Calculated properties

Compound & Space group & System & Method & Mean density of states in a window of roughly ±0.4 eV centred on EF [states/eV per atom] \\
\hline
Ca2RhPt3 & R-3m & Ir substituting for Pt, 1 in 12 & WC & 0.500 \\
Ti10Ge3Si3 & Amm2 & - & HSE06 & 0.422 \\